## CdCoFe4O8 (cadmium cobalt iron oxide) (space group F-43m), temperature: 300, grain: 50
Boltzmann equation in PET-OMat, on a structure that the potential relaxed and DFT didn't results
direction-averaged κL for 50 nm grains at 300 K from the phonon BTE with an MLIP: 4.06 W m⁻¹ K⁻¹

## dysprosium oxide (space group P-3m1), temperature: 300
Boltzmann equation in PET-OMat, on a structure that the potential relaxed and DFT didn't results
relative coherence contribution to the lattice thermal conductivity at 300 K (BTE, machine-learned potential): 7.00 %
four-phonon scattering fraction for heat-carrying phonons at 300 K (BTE, MLIP): 14.0 %
MLIP-BTE mean free path Λ50 at 50% thermal conductivity accumulation at 300 K: 8.7 nm
lattice contribution to the a-axis thermal conductivity at 300 K (MLFF + BTE): 4.20 W m⁻¹ K⁻¹
BTE-calculated LTC along the b axis at 300 K using a machine-learning force field (MLFF): 4.20 W m⁻¹ K⁻¹
MLIP-based BTE lattice thermal conductivity along c at 300 K: 4.16 W m⁻¹ K⁻¹